reaction Cu(acac)2* → Cu(acac)* + acac* on Al-terminated θ-CuAl2(001) precovered with 15.9 Al per nm², 1.83 nm² cell, acac: acetylacetonate | harmonic transition-state theory on rev-vdW-DF2 (remark: this method missed its lab check on clean surfaces' barriers; a bond is so stretched that an adsorbate may be little more than its pieces; an adsorbed state may be short-lived; it may split as it lands; the saddle is mainly another motion than the bond's breaking; may be too fast, as any rise to the separated fragments isn't counted) | log10 of the forward rate constant in s⁻¹ (200 °C): 12.2 | log10 of the forward rate constant in s⁻¹ (300 °C): 12.3 | log10 of the forward rate constant in s⁻¹ (400 °C): 12.3
BN* dissociation to B* and N* on the Si-terminated NiSi2(111) surface | harmonic transition-state theory on rev-vdW-DF2 (remark: this method missed its lab check on barriers; the surface itself rearranges) | log10 of the forward rate constant in s⁻¹ (200 °C): -11.0 | log10 of the forward rate constant in s⁻¹ (300 °C): -6.9 | log10 of the forward rate constant in s⁻¹ (400 °C): -4.0
formation of 2 NH2* from N2H4* on Rh(111) at a precoverage of 7.9 NH nm⁻², 1.01 nm² cell | harmonic transition-state theory on rev-vdW-DF2 (remark: this method missed its lab check on clean surfaces' barriers; the layer rearranges into a higher form than its reference, and a lower one may exist; the barrier may be too high, as the path starts above the reactants' lowest state) | log10 of the forward rate constant in s⁻¹ (200 °C): 5.0 | log10 of the forward rate constant in s⁻¹ (300 °C): 6.3 | log10 of the forward rate constant in s⁻¹ (400 °C): 7.2 | log10 of the backward rate constant in s⁻¹ (300 °C, per site at unit coverages): 3.9
nitrogen loss from adsorbed HfNBr2 (HfNBr2* → HfBr2* + N*) on the Hf/N-terminated HfN(100) slab | harmonic transition-state theory on r²SCAN+rVV10//rev-vdW-DF2 (remark: the same calculation in rev-vdW-DF2 missed its lab check on barriers; the program warned about an electronic state) | log10 of the forward rate constant in s⁻¹ (200 °C): -20.1 | log10 of the forward rate constant in s⁻¹ (300 °C): -14.3 | log10 of the forward rate constant in s⁻¹ (400 °C): -10.3 | log10 of the backward rate constant in s⁻¹ (300 °C, per site at unit coverages): 6.3
the reaction CHNH* → HCN* + H* on Si-terminated NbSi2(10-12) | harmonic transition-state theory on optB88-vdW//rev-vdW-DF2 (remark: the same calculation in rev-vdW-DF2 missed its lab check on barriers; the surface itself rearranges) | log10 of the forward rate constant in s⁻¹ (200 °C): 5.0 | log10 of the forward rate constant in s⁻¹ (300 °C): 6.5 | log10 of the forward rate constant in s⁻¹ (400 °C): 7.5 | log10 of the backward rate constant in s⁻¹ (300 °C, per site at unit coverages): 2.8
the reaction H2O* + I* → HI* + OH* on Si-terminated tetragonal MoSi2(112) | harmonic transition-state theory on RPBE//rev-vdW-DF2 | log10 of the forward rate constant in s⁻¹ (200 °C, per site at unit coverages): 8.2 | log10 of the forward rate constant in s⁻¹ (300 °C, per site at unit coverages): 8.8 | log10 of the forward rate constant in s⁻¹ (400 °C, per site at unit coverages): 9.3 | log10 of the backward rate constant in s⁻¹ (300 °C, per site at unit coverages): 11.1
elementary step CO2* + * → CO* + O* on TaSi2(10-12) with Si termination | harmonic transition-state theory on r²SCAN+rVV10//rev-vdW-DF2 (remark: the same calculation in rev-vdW-DF2 missed its lab check on barriers; the surface itself rearranges) | log10 of the forward rate constant in s⁻¹ (200 °C): 7.8 | log10 of the forward rate constant in s⁻¹ (300 °C): 9.0 | log10 of the forward rate constant in s⁻¹ (400 °C): 9.8 | log10 of the backward rate constant in s⁻¹ (300 °C, per site at unit coverages): -5.3
the reaction CH3CH2NHCH3* → CH3CHNHCH3* + H* on Ni/Si-terminated NiSi(111) | harmonic transition-state theory on rev-vdW-DF2 (remark: this method missed its lab check on barriers; a much lower path may exist; no saddle was found on the path) | log10 of the forward rate constant in s⁻¹ (200 °C): 2.6 | log10 of the forward rate constant in s⁻¹ (300 °C): 4.8 | log10 of the forward rate constant in s⁻¹ (400 °C): 6.3 | log10 of the backward rate constant in s⁻¹ (300 °C, per site at unit coverages): 1.7 | log10 of the reaction probability per collision from the gas (300 °C): -0.1
elementary step PO* → O* + P* on the Ni-terminated (100) surface of δ-phase Ni2Si in the b < a < c axis setting | harmonic transition-state theory on optB88-vdW//rev-vdW-DF2 (remark: the same calculation in rev-vdW-DF2 missed its lab check on barriers) | log10 of the forward rate constant in s⁻¹ (200 °C): 11.7 | log10 of the forward rate constant in s⁻¹ (300 °C): 11.9 | log10 of the forward rate constant in s⁻¹ (400 °C): 12.0
the reaction cyclo[C(CCH2)CHCH(O)CHCHCH]* → cyclo[C(CCH)CHCH(O)CHCHCH]* + H* on Mo(111) | harmonic transition-state theory on RPBE//rev-vdW-DF2 | log10 of the forward rate constant in s⁻¹ (200 °C): 9.5 | log10 of the forward rate constant in s⁻¹ (300 °C): 10.2 | log10 of the forward rate constant in s⁻¹ (400 °C): 10.7 | log10 of the backward rate constant in s⁻¹ (300 °C, per site at unit coverages): 6.5
reaction Ti(Cp)* → Ti* + (Cp)* on N/Ti-terminated TiN(100) | harmonic transition-state theory on RPBE//rev-vdW-DF2 (remark: the saddle has no imaginary mode on a rigid slab) | log10 of the forward rate constant in s⁻¹ (200 °C): -12.3 | log10 of the forward rate constant in s⁻¹ (300 °C): -8.0 | log10 of the forward rate constant in s⁻¹ (400 °C): -4.9 | log10 of the backward rate constant in s⁻¹ (300 °C, per site at unit coverages): 12.9
Cl-transfer step from adsorbed AlCl2 to the Ir(111) surface, AlCl2* → AlCl* + Cl* | harmonic transition-state theory on optB88-vdW//rev-vdW-DF2 (remark: the same calculation in rev-vdW-DF2 missed its lab check on barriers) | log10 of the forward rate constant in s⁻¹ (200 °C): 8.9 | log10 of the forward rate constant in s⁻¹ (300 °C): 9.5 | log10 of the forward rate constant in s⁻¹ (400 °C): 10.0 | log10 of the backward rate constant in s⁻¹ (300 °C, per site at unit coverages): 10.8
the reaction iPr-amd* → CH3CH(CH3)NCCH3* + CH3CH(CH3)N* on Si-terminated CoSi2(111), iPr-amd: N,N'-diisopropylacetamidinate | harmonic transition-state theory on optB88-vdW//rev-vdW-DF2 (remark: the same calculation in rev-vdW-DF2 missed its lab check on barriers) | log10 of the forward rate constant in s⁻¹ (200 °C): 4.2 | log10 of the forward rate constant in s⁻¹ (300 °C): 5.8 | log10 of the forward rate constant in s⁻¹ (400 °C): 7.0 | log10 of the backward rate constant in s⁻¹ (300 °C, per site at unit coverages): 3.4
reaction Zr(CH3)* → Zr(CH2)* + H* on Si-terminated ZrSi2(021) (axes c < a < b) | harmonic transition-state theory on r²SCAN+rVV10//rev-vdW-DF2 (remark: the same calculation in rev-vdW-DF2 missed its lab check on barriers; the barrier may be too low, as DFT didn't follow the whole path) | log10 of the forward rate constant in s⁻¹ (200 °C): 0.3 | log10 of the forward rate constant in s⁻¹ (300 °C): 2.1 | log10 of the forward rate constant in s⁻¹ (400 °C): 3.5 | log10 of the backward rate constant in s⁻¹ (300 °C, per site at unit coverages): 1.8
Si2H6* → SiH3SiH2* + H* on Ru(0001) already carrying 11.8 × 10¹⁴ O adatoms/cm², 1.02 nm² cell | harmonic transition-state theory on r²SCAN+rVV10//rev-vdW-DF2 (remark: the same calculation in rev-vdW-DF2 missed its lab check on clean surfaces' barriers; it may split as it lands) | log10 of the forward rate constant in s⁻¹ (200 °C): 12.5 | log10 of the forward rate constant in s⁻¹ (300 °C): 12.5 | log10 of the forward rate constant in s⁻¹ (400 °C): 12.4
H loss from adsorbed Mo(NH3)F2 to give Mo(NH2)F2* and H* on β-Mo2N(001) with Mo/N termination | harmonic transition-state theory on optB88-vdW//rev-vdW-DF2 (remark: the same calculation in rev-vdW-DF2 missed its lab check on barriers) | log10 of the forward rate constant in s⁻¹ (200 °C): 2.6 | log10 of the forward rate constant in s⁻¹ (300 °C): 4.3 | log10 of the forward rate constant in s⁻¹ (400 °C): 5.5 | log10 of the backward rate constant in s⁻¹ (300 °C, per site at unit coverages): -0.4